Calculated properties

Within HSE06, K2NaGaI4 (#10) is found to have a calculated largest energy gap near the Fermi level of 3.849 eV and a calculated E_gap (HOMO-LUMO) of 3.849 eV.
In experiments on undoped PtS (tetragonal, B17, P42/mmc), the optical gap is 0.8 eV (polycrystal). Within TM, Mg substituting for Pt in PtS (P42/mmc) (12.5% Mg) is found to have a calculated largest energy gap near the Fermi level of 0.531 eV and a calculated E_gap (HOMO-LUMO) of 0.531 eV.
Within EV93, K substituting for Ca in CaAgAsO4 (I-4) (1 in 4) is found to have a calculated largest energy gap near the Fermi level of 1.995 eV and a calculated E_gap (HOMO-LUMO) of 0.126 eV.
As substituting for Se (site 3 of 3) in Ge2SSe3 (Cm) (8.33% As) was studied in HSE06+D3(BJ), where its calculated largest energy gap near the Fermi level equals 1.672 eV, its calculated E_gap (HOMO-LUMO) equals 1.672 eV, its net spin magnetic moment per cell equals 1 μ_B and its maximum local spin moment equals 0.400 μ_B.